Calculated properties

We ran r2SCAN meta-GGA on the recoil ejection of Hf from the surface of bare m-HfO2(-111) surface (velocity given to the Hf atom at 50° from the outward normal, random unshadowed azimuth, Hf-O bonds to the surface: 6, 0.91 Å beneath the highest atom, 1.31 nm² cell, T = 0 K) and found that its mean Hf-O bond length between it and the substrate before the kick is 2.13 Å, its QTAIM charge of the kicked Hf atom prior to the kick is 2.60 e and its mean partial charge from Bader analysis on the oxygen attached to it before momentum transfer is -1.30 e.